First-principles data

formula; space group; system; functional; compression modulus [GPa]
ordered K0.5Rb0.5CdCoCl6; C2; -; PET-OMat-S (machine-learned potential); 18
MnP-type PdSi; -; 3 GPa; r2SCAN; 180
BiSF; P3m1; -; PET-MAD-S 1.6+D3(BJ) (machine-learned potential); 41
Ni2Cu4Al9; P-3m1; -; EAM (force field); 88
AuScBrI3; P1; -; PET-OMat-S+D3(BJ) (machine-learned potential); 9
Ga2BPAs2; Imm2; -; PET-OMAD-S (machine-learned potential); 86
ZrWV2C4; C2/m; -; r2SCAN; 284
TlKS; Pnma; -; r2SCAN; 16